Formula	Space group	System	Method	Remark	Result
Co2ZnSi2	P4/mbm	-	PBEsol	-	mean density of states in a window of roughly ±0.2 eV centred on E$_{F}$ 0.346 states/eV per atom
trigonal Si$_{3}$C	P$\bar{3}$m1	uniaxial strain ∥ [11$\bar{2}$0]: +3%, transverse dimensions constant	PBEsol	-	mean density of states in a window of roughly ±0.2 eV centred on E$_{F}$ 0.191 states/eV per atom; ΔE vs. the undeformed cell 6.612 meV atom⁻¹; axial stress under uniaxial loading (tensile positive) 4.966 GPa
orthorhombic TiNb$_{2}$Sb	Ama2	-	revTPSS	-	mean density of states in a window of roughly ±0.2 eV centred on E$_{F}$ 1.162 states/eV per atom
hexagonal Cu$_{3}$Sn	P6$_{3}$/mmc	-	LDA+SOC	doubtful	mean density of states in a window of roughly ±0.2 eV centred on E$_{F}$ 0.286 states/eV per atom
cubic TaRuCu$_{4}$	F$\bar{4}$3m	-	r²SCAN	-	mean density of states in a window of roughly ±0.2 eV centred on E$_{F}$ 0.597 states/eV per atom; Voigt–Reuss–Hill shear modulus 81.81 GPa; VRH Young's modulus 218.6 GPa; C$_{11}$ 364.4 GPa; C$_{12}$ 151.2 GPa; C$_{44}$ 68.47 GPa
Sc2C	P-3m1	-1% biaxial strain in the (0001) plane	r²SCAN+D3(BJ)-ATM	-	mean density of states in a window of roughly ±0.2 eV centred on E$_{F}$ 0.730 states/eV per atom; avg. Fermi velocity v$_{F}$ 2.229 10⁵ m/s; ΔE vs. the undeformed cell 2.951 meV atom⁻¹; direction-averaged in-plane stress σ$_{ip}$ (positive for tension) -2.693 GPa
tetragonal IrRu$_{2}$	I4/mmm	in the unit cell of IrPt$_{2}$	LDA	-	mean density of states in a window of roughly ±0.2 eV centred on E$_{F}$ 1.089 states/eV per atom; avg. Fermi velocity v$_{F}$ 5.195 10⁵ m/s
CaMgZn2Al	I-4m2	-	r²SCAN+D3(BJ)	-	mean density of states in a window of roughly ±0.2 eV centred on E$_{F}$ 0.460 states/eV per atom
tetragonal ZrTiAu$_{8}$	P4/m	-	LDA	doubtful	mean density of states in a window of roughly ±0.2 eV centred on E$_{F}$ 0.543 states/eV per atom
Ni2GaSb	P-6m2	-	HSE06	-	mean density of states in a window of roughly ±0.2 eV centred on E$_{F}$ 0.376 states/eV per atom; avg. Fermi velocity v$_{F}$ 8.902 10⁵ m/s
tetragonal Sc$_{2}$S	P4/nmm	+1.5% (100) biaxial strain, out-of-plane dimension fixed	optB88-vdW	-	mean density of states in a window of roughly ±0.2 eV centred on E$_{F}$ 0.847 states/eV per atom
orthorhombic CdYAl$_{4}$	Immm	-	PBEsol	-	mean density of states in a window of roughly ±0.2 eV centred on E$_{F}$ 0.330 states/eV per atom; Voigt–Reuss–Hill shear modulus 39.33 GPa; VRH Young's modulus 100.3 GPa; polarization-averaged intraband plasma energy 5.260 eV; product of resistivity and electron mean free path, averaged over directions 15.27 10⁻¹⁶ Ω m²; Poisson's ratio from the Hill-averaged bulk and shear moduli 0.276
tetragonal LaCu$_{2}$GaGe	I4mm	-	PBEsol	-	mean density of states in a window of roughly ±0.2 eV centred on E$_{F}$ 0.376 states/eV per atom; Voigt–Reuss–Hill shear modulus 47.46 GPa; VRH Young's modulus 123.2 GPa; C$_{11}$ 181.4 GPa; C$_{12}$ 47.78 GPa; C$_{13}$ 78.56 GPa
rhombohedral Si$_{3}$SnO$_{6}$	R$\bar{3}$m	-	PBEsol	-	mean density of states in a window of roughly ±0.2 eV centred on E$_{F}$ 0.200 states/eV per atom; Voigt–Reuss–Hill shear modulus 76.04 GPa; VRH Young's modulus 184.2 GPa; Poisson's ratio from the Hill-averaged bulk and shear moduli 0.211; longitudinal sound velocity v$_{l}$ (polycrystalline) 6.928 km s⁻¹; polycrystalline shear wave velocity 4.193 km s⁻¹
orthorhombic AlBNP	Pmm2	biaxially strained by -1% in the (010) plane	r²SCAN-L	-	mean density of states in a window of roughly ±0.2 eV centred on E$_{F}$ 0.153 states/eV per atom; avg. Fermi velocity v$_{F}$ 8.686 10⁵ m/s; ΔE vs. the undeformed cell 1.658 meV atom⁻¹; direction-averaged in-plane stress σ$_{ip}$ (positive for tension) -2.389 GPa
tetragonal MgPd$_{5}$Se	P4/mmm	in the unit cell of MgPd$_{5}$Te	optB86b-vdW	-	mean density of states in a window of roughly ±0.2 eV centred on E$_{F}$ 0.325 states/eV per atom